Calculated properties

Within r2SCAN+rVV10, GaAlN2 (Pna21) is found to have a ΔEf of -1.2 eV atom⁻¹. LiScO2 (I41/amd) was studied in HSE06 hybrid DFT, where its ΔEf equals -3.1 eV atom⁻¹. Within r2SCAN meta-GGA, CaHfN2 (R-3m) (spin polarization neglected) is found to have a ΔEf of -1.8 eV atom⁻¹. ordered Hg0.4Cd0.4Zn0.2Se (C2) was studied in r2SCAN meta-GGA, where its ΔEf equals -0.6 eV atom⁻¹.